Q: What does r2SCAN with half a core hole give for an O atom (neighbours Ga at 1.86 Å (which has 5 O), In at 2.10 Å (5 O), In at 2.10 Å (5 O); 2.57 Å from the defect) at an O vacancy (charge 0; the missing O was bonded to 3 In and 1 Zn; nearest metals In at 1.4 Å, In at 2.0 Å, In at 2.7 Å, Zn at 2.7 Å and Ga at 3.1 Å) in amorphous InGaZnO4 (cooled at 3 K/ps) (remark: such values missed their lab check; a learned potential made the glass; it may ionize in a larger cell)?
A: The defect-induced shift of the same atom's O K-edge onset is -0.34 eV and the O K-edge XAS centroid shift vs. the same atom in the defect-free structure is -0.22 eV.